Simulation summary

Calculations on NiIr2Si2 [P-3m1] with AM05 yield a formation enthalpy of -0.62 eV atom⁻¹.
With LAK, we obtain for VSi2 [I4/mmm] (remark: doubtful: it includes the strain energy of another functional's geometry) a formation enthalpy of -0.31 eV atom⁻¹. In experiments on VSi2 (hexagonal, P6222), the formation enthalpy is -122.2 kJ/mol (298 K).
With PET-OMat-S (machine-learned potential), we obtain for the Ba-Cu-Ag compound Ba4Cu3Ag3 [P2/m] (1/1 superlattice) a formation enthalpy of -0.10 eV atom⁻¹.
Calculations on Nb5RuGe2 [P-4m2] with rev-vdW-DF2 (remark: doubtful: it includes the strain energy of another functional's geometry) yield a formation enthalpy of -0.31 eV atom⁻¹.